DFT results

Compound	Symmetry	System	Functional	Result
ordered Hf<sub>0.75</sub>Zr<sub>0.25</sub>O<sub>2</sub>	I-42m	-	PBE	direction-averaged optical dielectric constant 5.140
N<sub>3</sub>Sc<sub>2</sub>Y	P-3m1	germanium replacing nitrogen (Ge<sub>N</sub>) (next to 3 Sc and 3 Y), 1/12 substitution	LDA	electronic DOS in a window of about ±0.4 eV centered on the Fermi energy 0.185 states/eV per atom
SbScSe<sub>2</sub>Te	R3m	-	LDA	theoretical widest gap in the density of states around E<sub>F</sub> 0.466 eV; theoretical energy gap between occupied and unoccupied states 0.466 eV
HfZrSe4	C2/m	sheet, 2 layers	r²SCAN+rVV10	theoretical VBM–CBM gap 0.6 eV